DFT results

When BaPd$_{2}$Sn in Pmmn is calculated with r2SCAN+rVV10, the cell volume per atom is 25.5 Å³/atom.

When Cu$_{2}$MgSnSe$_{4}$ (copper magnesium tin selenide) in I$\bar{4}$ is calculated with r2SCAN+rVV10, the shear modulus G is 22 GPa and the elastic modulus (E) is 59 GPa.